We ran LDA on cesium rubidium magnesium hydride (Cs2RbMg3H9) (R-3m, rhombohedral) and found that its directionally averaged hole effective mass (harmonic mean) is 0.969 m0.